DFT results

Calculations on an O atom (bonded to 1 In, 1 Ga and 2 Zn; 3.27 Å from the defect) at an O vacancy (charge +2; the missing O was bonded to 2 In and 1 Ga; nearest metals In at 2.5 Å, Ga at 3.0 Å, In at 3.0 Å, Zn at 3.1 Å and In at 3.3 Å) in low-density a-InGaZnO₄ model with ρ = 5.53 g·cm⁻³ with r2SCAN (remark: not checked against measurements; a learned potential made the glass; without the cell's charged background, about 0.2 eV higher per unit of positive charge; with the core hole its sign may differ) yield an O 1s BE shift (initial state only) vs. mean O BE of the defect-free film of -0.16 eV and a defect-induced initial-state shift in the O 1s binding energy of the same atom of 0.21 eV.